Computed values

RPBE on r2SCAN geometries gives the recoil ejection of SiCl3 from the surface of α-quartz SiO2(0001) with 9.7 geminal silanols per nm², then modified (OH replaced by Cl: 9.7 per nm²) (kick along the outward normal to the group SiCl3 as a whole, which has 1 Si-O bond to the surface and whose Si lies 1.94 Å below the highest atom, 1.44 nm² cell at 0 K) (remark: not checked against measurements) a frozen-atom removal energy (to take neutral SiCl3 far away with every atom frozen) of 3.89 eV.
RPBE on r2SCAN geometries predicts that the recoil ejection of O from the surface of rearranged form of fluorinated wurtzite ZnO(10-10), with F (O recoil at polar 25° from the outward normal, random open azimuth, O 1.73 Å below the topmost atom with 3 bonds to surface Zn atoms, 1.34 nm² slab cell, 0 K) (remark: not checked against measurements) has a frozen-atom removal energy (to take neutral O far away with every atom frozen) of 5.89 eV.
r2SCAN gives the recoil ejection of F from the surface of TiN(111), with a full layer of F in the places of the next N (kick along the outward normal to the F atom, which has 3 F-Ti bonds to the surface and lies 0.02 Å below the highest atom, 0.93 nm² cell at 0 K) (remark: not checked against measurements) a frozen-atom removal energy (to take neutral F far away with every atom frozen) of 6.42 eV.
RPBE on r2SCAN geometries gives the recoil ejection of OH from the surface of rearranged form of hydroxylated hexagonal La2O3(0001), with OH (recoil group: whole OH, direction: outward normal, O-La bonds to surface: 2, depth of group's O below highest atom: 0.76 Å, cell: 1.20 nm², temperature: 0 K) (remark: not checked against measurements) a frozen-atom removal energy (to take neutral OH far away with every atom frozen) of 5.10 eV.
r2SCAN+rVV10 on r2SCAN geometries predicts that the recoil ejection of F from the surface of initially bare Al(111), then modified (added F: 1.2 per nm²) (kick along the outward normal to the F atom, which has 1 F-Al bond to the surface and is outermost, 0.83 nm² cell at 0 K) (remark: the same calculation in r2SCAN missed its lab check on differences between elements' cohesive energies) has a frozen-atom removal energy (to take neutral F far away with every atom frozen) of 5.29 eV.
PBEsol on r2SCAN geometries gives the recoil ejection of SiBr from the surface of Si(111) with one Si-H bond per outermost atom, of which 7.8 per nm² are converted to Si-Br (SiBr recoiling as a unit along the outward normal, bound to the surface by 3 Si–Si bonds, its Si initially 2.23 Å below the uppermost atom, 1.15 nm² supercell at 0 K) (remark: the same calculation in r2SCAN missed its lab check on differences between elements' cohesive energies) a frozen-atom removal energy (to take neutral SiBr far away with every atom frozen) of 5.89 eV.
PBEsol on r2SCAN geometries gives the recoil ejection of Zr from the surface of uncovered (-111) face of ZrO2 in the monoclinic phase (momentum imparted along the outward normal to Zr lying 0.90 Å below the uppermost atom and held to the surface by 6 Zr-O bonds, 1.33 nm² surface cell at 0 K) (remark: not checked against measurements; the free atom's calculated spin isn't the real one's) a frozen-atom removal energy (to take neutral Zr far away with every atom frozen) of 24.06 eV.
RPBE on r2SCAN geometries predicts that the recoil ejection of Hf from the surface of hydroxylated monoclinic HfO2(-111), with 2.3 terminal OH, 2.3 bridging OH and 2.3 H2O per nm² (kick along the outward normal to the Hf atom, which has 6 Hf-O bonds to the surface and lies 2.31 Å below the highest atom, 1.31 nm² cell at 0 K) (remark: not checked against measurements) has a frozen-atom removal energy (to take neutral Hf far away with every atom frozen) of 22.30 eV.
r2SCAN+rVV10 on r2SCAN geometries predicts that the recoil ejection of GaF from the surface of reconstructed OH-terminated amorphous InGaZnO4 surface after OH-to-F exchange at 6.9 nm⁻² (kick along the outward normal to the group GaF as a whole with ligands that it shared with its neighbours, which has 3 Ga-O, 1 Ga-F and 1 F-In bonds to the surface and whose Ga lies 1.70 Å below the highest atom, 1.16 nm² cell at 0 K) (remark: not checked against measurements; a learned potential made the glass) has a frozen-atom removal energy (to take neutral GaF far away with every atom frozen) of 9.67 eV.
RPBE on r2SCAN geometries gives the recoil ejection of Mo from the surface of monolayer of MoS2, then modified (S replaced by F: 1.4 per nm²) (kick along the outward normal to the Mo atom, which has 5 Mo-S and 1 Mo-F bonds to the surface and lies 1.58 Å below the highest atom, 1.40 nm² cell at 0 K) (remark: not checked against measurements) a frozen-atom removal energy (to take neutral Mo far away with every atom frozen) of 11.17 eV.
PBEsol on r2SCAN geometries gives the recoil ejection of O from the surface of bare rutile TiO2(110) (kick along the outward normal to the O atom, which has 3 O-Ti bonds to the surface and lies 1.11 Å below the highest atom, 1.15 nm² cell at 0 K) (remark: not checked against measurements) a frozen-atom removal energy (to take neutral O far away with every atom frozen) of 9.28 eV.
r2SCAN+rVV10 on r2SCAN geometries gives the recoil ejection of Cl from the surface of Cl-modified GaAs(110) (1.5 Cl nm⁻² added to the bare surface) (outermost Cl atom with 1 Cl-Ga bond to the surface, recoil along the outward surface normal, 1.35 nm² cell, 0 K) (remark: not checked against measurements) a frozen-atom removal energy (to take neutral Cl far away with every atom frozen) of 4.18 eV.